Calculations on the Nb-Ir compound Nb5Ir7 (Pmm2) with r²SCAN yield a Re ε_r at 633 nm wavelength of 0.16 and an imaginary permittivity ε″ at 633 nm of 29.